First-principles data

formula; space group; theory; remark; ΔEf [eV/atom]
ZrPt6Al; P4/mmm; rMS-RPBEl; -; -0.94
HfAg₂In; Fm3̄m, No. 225; LDA+SOC; doubtful: it includes the strain energy of another functional's geometry; -0.10
LaTiPt₂Al; I4̄m2, No. 119; r2SCAN-L; -; -1.04
Ba₃SrBi₂In₂S₁₀; Cm, No. 8; r²SCAN; -; -1.50